Simulation summary

1. WMo3Se4Te4 (space group Imm2, orthorhombic), neutral Te_i defect, 24-atom simulation cell: PBE0@PBE calculated largest energy gap near the Fermi level 1.373 eV, calculated highest occupied to lowest unoccupied eigenvalue gap 1.373 eV
2. BiNbTe3Se (space group Pmn21, orthorhombic): PBE+D3(BJ) density of electronic states g(E) within roughly 0.4 eV on either side of the Fermi level 0.492 states/eV per atom